DFT results

r²SCAN+SOC run on Al₅Fe (I4/mcm) finished: μ_orb of Fe (spins ∥ c) = 0.035 μB, orbital moment per Fe atom (M ∥ a) = 0.042 μB